First-principles data

| Compound | Symmetry | Theory | DOS within ~0.4 eV of EF [states/eV per atom] | max. atomic spin moment ms [μB] |
|---|---|---|---|---|
| MoSi7C8 | I-4m2 | DFT-LDA | 0.266 | 0.000 |